{"formula": "heterobilayer with GaSe-structured AlTe on top of polar α-In2Se3", "case": "1×1 on 1×1 cells, the polar layer strained to fit, the polar layer's dipole away from GaSe-type AlTe, which lies on its sixfold side", "xc": "rev-vdW-DF2", "remark": "not checked against measurements", "valence band edge of GaSe-type AlTe relative to the vacuum below the polar layer [eV]": -4.689, "conduction band offset (GaSe-type AlTe's edge minus the polar layer's) [eV]": 1.537, "conduction band edge of GaSe-type AlTe relative to the vacuum below the polar layer [eV]": -2.939}